ordered LaCoSi<sub>1.5</sub>Ge<sub>1.5</sub> (Pmm2), superlattice period 1 + 1; r²SCAN; density of states within about 0.4 eV of the Fermi energy: 0.351 states/eV per atom
Al2 In1 Sb4 Sc1 (P3m1), superlattice period 2 + 2; MS0; density of states within about 0.4 eV of the Fermi energy: 0.285 states/eV per atom
VMoWSi3C6 (P3m1), 2 + 2 superlattice; OFR2; density of states within about 0.4 eV of the Fermi energy: 0.426 states/eV per atom
Co2 Cu1 Ni2 Pt1 Si6 (Pc), superlattice period 2 + 2; r²SCAN; density of states within about 0.4 eV of the Fermi energy: 0.450 states/eV per atom
Co2 Ga1 Ge1 (Fm-3m); BEEF-vdW; density of states within about 0.4 eV of the Fermi energy: 0.480 states/eV per atom; near-E<sub>F</sub> spin polarization: 14.72 %; highest spin magnetic moment among all atomic sites: 0.650 μB
VAu2 (C2/m); PBEsol; density of states within about 0.4 eV of the Fermi energy: 0.854 states/eV per atom
O1 Y4 (C2/c); r2SCAN-L; density of states within about 0.4 eV of the Fermi energy: 1.305 states/eV per atom
Co4 Ni1 Pt1 (Pmn2<sub>1</sub>), superlattice period 2 + 2; SOGGA; density of states within about 0.4 eV of the Fermi energy: 1.096 states/eV per atom; near-E<sub>F</sub> spin polarization: -57.84 %; highest spin magnetic moment among all atomic sites: 1.705 μB
Ba2 Co3 Pb4 Rh3 (P6/mmm), superlattice period 1 + 1; r²SCAN (remark: doubtful); density of states within about 0.4 eV of the Fermi energy: 0.589 states/eV per atom; near-E<sub>F</sub> spin polarization: -29.16 %; highest spin magnetic moment among all atomic sites: 1.336 μB
ordered Hf<sub>1.5</sub>Ti<sub>1.5</sub>Au (Pmma), superlattice period 2 + 2; PBEsol; density of states within about 0.4 eV of the Fermi energy: 0.908 states/eV per atom
O2 Pb3 Sn2 Sr3 (R-3m), superlattice period 1 + 1; LDA; density of states within about 0.4 eV of the Fermi energy: 0.328 states/eV per atom
Al1 Mo1 Nb1 W1 (P4/mmm), superlattice period 2 + 2; mBEEF; density of states within about 0.4 eV of the Fermi energy: 0.798 states/eV per atom